DFT results

In (indium) in I4/mmm, #139, body-centred tetragonal structure, in shear on (011) along [11-1], other stresses relaxed by DFT-r2SCAN (remark: this method missed its lab check; in r2SCAN the structure is unstable, or nearly so, even before it's strained; so low a stress is rough, and there may be a later peak; the functionals may not fail in the same way; earlier instabilities weren't tested) => ideal shear strength τ_max (first peak of true stress vs. strain) 0.13 GPa, ratio of ideal shear strength to shear modulus 0.027
AlAs in F-43m, in shear on (110) along [1-10], other stresses relaxed by DFT-r2SCAN (remark: this method missed its lab check; another distortion may set in much earlier) => ideal shear strength τ_max (first peak of true stress vs. strain) 8.68 GPa, ratio of ideal shear strength to shear modulus 0.283
Ti2AlC in P63/mmc, #194, MAX-phase structure, in shear on (0001) along [1-100], other stresses relaxed by RPBE (remark: the same calculation in r2SCAN missed its lab check) => ideal shear strength τ_max (first peak of true stress vs. strain) 8.63 GPa